DFT results

We ran r2SCAN meta-GGA on Mn5Pd6Ga (Immm) and found that its volume per atom is 14.7 Å^3/atom.
When Na3NpSb2Se6 (C2/m) is calculated with r²SCAN+rVV10, the volume per atom is 25.8 Å^3/atom.
When BaMgGaSn2 (I-4m2, no. 119) is calculated with r2SCAN meta-GGA, the volume per atom is 28.6 Å^3/atom.
When WAlGe (P3212, no. 153) is calculated with r2SCAN meta-GGA, the volume per atom is 14.9 Å^3/atom.
We ran r2SCAN meta-GGA on Y2Sc2Si2O (I4/mmm, no. 139) and found that its volume per atom is 19.6 Å^3/atom.
When Pa2BrCl8 (C2/m, no. 12) is calculated with r²SCAN+rVV10, the volume per atom is 34.3 Å^3/atom.
We ran r²SCAN+rVV10 on RbAuGa2Br8 (P-3, no. 147) and found that its volume per atom is 30.9 Å^3/atom.
When MgMn6As4 (P-6m2) is calculated with r2SCAN meta-GGA, the volume per atom is 16.4 Å^3/atom.
We ran r2SCAN meta-GGA on YSc3Rh4 (R-3m, no. 166) and found that its volume per atom is 17.4 Å^3/atom.
We ran r2SCAN meta-GGA on HfRh5Ga4 (P4/mmm) and found that its volume per atom is 14.2 Å^3/atom.
We ran r²SCAN+U on K3Mg2PuCl9 (P-3m1, no. 164) and found that its volume per atom is 28.1 Å^3/atom.
We ran r²SCAN+rVV10 on Tl3PO3S (P63, no. 173) and found that its volume per atom is 21.7 Å^3/atom.